First-principles data

We ran r2SCAN+rVV10 on an Al substitutional on Pb (site 1 of 2) in Mg1 Pb4 S5 [C2/m, No. 12] (1-in-12 replacement) and found that its substitutional energy is 0.06 eV.
We ran DFT (PBEsol) on a S substitutional on O (site 1 of 3) in thortveitite-type Ca2As2O7 (1-in-21 replacement) (remark: doubtful: the cell's symmetry or starting geometry may have kept it from a lower structure) and found that its substitutional energy is 3.31 eV.